Computed values

Within r2SCAN, a self-trapped hole in HgGa4P4Se [R3m] (remark: no self-trapped carrier was found) is found to have a trapping energy of 0.00 eV.
Within HSE06, Tm on Li's site in LiAl(NH2)4 [P21/c] (remark: further charges may be stable; 4f levels left out) is found to have an E(+2/+1) - E_VBM of 3.46 eV, an E_CBM - E(+2/+1) of 1.55 eV, an E(+1/0) - E_VBM of 4.92 eV and an E_CBM - E(+1/0) of 0.09 eV.
an AgTbAs2(1 0 0) slab [Pnma] (top layer Tb, then As and, on the other side, top layer 2 As, then Tb) was studied in r2SCAN, where its mean E_surf equals 1.37 J/m2 and its average of the principal surface stresses (mean of both faces, tension positive) equals -0.9 N/m.
a Nb8SrO14(1 0 0) slab [Pbam] (top layer 3 O (out of 4 O), then O (out of 4 O), 4 Nb, SrO6, 4 Nb, 4 O and 4 O, from the bulk band edges) was studied in r2SCAN, where its ionization energy equals 5.66 eV.